First-principles data

pristine cobalt (0001) substrate, surface Co atom (bonded to 9 Co, and to 3 C of the adsorbate; level with the adsorbate-free surface's top heavy atom) beside intact adsorbed Mo(C6H6)2, coverage 1.19 per nm² / RPBE ΔSCF on r²SCAN+rVV10 geometries (remark: its lab check passed, but had no case like this; partly dissociated, with a bond stretched by over 18%; about the mean of a spin-split line) / cobalt 2p3/2 core-electron binding energy shift (ΔCEBE) from the same level in the substrate: -0.01 eV